Computed values

With r2SCAN+rVV10, we obtain for the band of the N-H stretch of hydrogen-bonded NH2 bonded to two Si (the higher in wavenumber of 2 such; one mode per cell) at the reacting site after the step N-H* + MoF6 → N-MoF5* + HF on β-Si3N4(0001) with 6.0 NH2 and 6.0 NH per nm² (1.5 nm² cell) (remark: such values missed their lab check in r2SCAN+rVV10; the product may have lower forms) a harmonic normal-mode frequency of 3005 cm^-1 and a harmonic wavenumber ν̃ of the deuterated analogue (D instead of H) of 2195 cm^-1.